r²SCAN run on Cu₂YCa₂Si₂S (P6₃/mmc) finished: electron-phonon resistivity at 300 K along the direction of highest conductivity = 18.80 μΩ cm
GGA-PBEsol run on iron gallium silicide (Fe₆GaSi) (R3̄m) finished: electron-phonon resistivity at 300 K along the direction of highest conductivity = 18.46 μΩ cm, mean current spin polarization ⟨P⟩ (e-ph scattering only) = 55 %, abs(mean current spin polarization), e–ph scattering only = 55 %, max. current spin polarization P_max over all directions (e–ph scattering only) = 67 %